At the PBE+D3(BJ) level, In3AlSe4 [P3m1] shows a conduction-band effective mass of 0.11 m0.
At the DFT (PBE) level, a film, in (110) orientation, of tungsten disilicide (WSi2) (t ≈ 9 Å, outermost W atoms replaced with Mo) shows a work function Φ of 4.2 eV.
According to optB88-vdW, a film, in (11-20) orientation, of Y2ScAlO6 (t ≈ 8 Å, outermost O atoms replaced with Se) has an IP of 6.9 eV.
At the DFT-LDA level, the (11-20) surface of GeSiCSn [P3m1] (5.6 Å film) shows a DOS within ~0.2 eV of E_F of 0.356 states/eV per atom.
At the DFT (PBEsol) level, a neutral Si-on-Ge antisite defect (Si_Ge) (site 8 of 15) in ordered Ge0.9375Si0.0625 [Pm] (32-atom cell, Si-rich growth conditions) (remark: doubtful) shows a defect formation enthalpy ΔH_f of 0.1 eV.
According to SevenNet-0 (machine-learned potential), a neutral Nb-on-Hf antisite defect (Nb_Hf) in HfNb3Al2C2 [P3m1] (pure-element reservoirs, 32-atom supercell) has a defect formation enthalpy ΔH_f of 0.2 eV.
At the HSE06 hybrid DFT level, the (11-20) surface of ferroelectric LiNbO3 [R3c] (10.3 Å film) shows a computed smallest direct gap of 4.491 eV. As measured, bulk LiNbO3 (R3c) has a smallest direct gap of 3.9 eV (single crystal, 298 K, direct transition).
At the MACE-MPA-0+D3(BJ) (machine-learned potential) level, ordered InSe0.25S0.75 [R3m] shows an arithmetic mean of the Voigt and Reuss shear moduli of 19.55 GPa, a polycrystalline Young's modulus (Hill) of 48.71 GPa, an elastic tensor component C11 of 78.75 GPa, an elastic tensor component C12 of 28.10 GPa, an elastic tensor component C13 of 8.38 GPa and an elastic tensor component C33 of 52.35 GPa.